Calculated properties

GLLB-SC run on hafnium titanate in #115 (remark: doubtful) finished: hole effective mass (harmonic mean over directions) = 1.547 m_0
PBEsol run on Al4P3As in #121, under biaxial strain of -1% in the (001) plane finished: hole effective mass (harmonic mean over directions) = 0.322 m_0, E_strain = 1.667 meV per atom, direction-averaged in-plane stress σ_ip (positive for tension) = -1.246 GPa
PBEsol+U run on Pb2SrTi3O9 in #38, constrained to the Ba2SrTi3O9 lattice finished: hole effective mass (harmonic mean over directions) = 0.748 m_0
PBE run on AgNbWO6 in R3 (remark: doubtful) finished: hole effective mass (harmonic mean over directions) = 2.144 m_0